Simulation summary

Q: What does rev-vdW-DF2 give for a 6-atom Ni cluster on hydroxylated monoclinic HfO2(-111), with 2.3 terminal OH and 2.3 bridging OH per nm² (lowest form found, unreacted with the surface) (remark: the same calculation in r2SCAN+rVV10 missed its lab check; rests on an intact structure that is metastable against reacting with the surface; the program warned about an electronic state)?
A: The E_frag (3 + 3 atoms, fragments adsorbed) is 1.95 eV.